Simulation summary

amorphous SiO2 with a surface F density of 4.1 nm⁻², reaction F* + aniline → NHPh* + HF, 1.45 nm² cell, gas at 10 Pa; transition-state theory on HSE06-D3(BJ)//r²SCAN+rVV10 (remark: not checked against measurements; one patch of a glass that a learned potential made; the slab has a lower form); E_a,des of the gaseous product at 250 °C (Arrhenius): 0.23 eV; 250 °C desorption rate constant of the gaseous product, as log10(k/s⁻¹): 12.9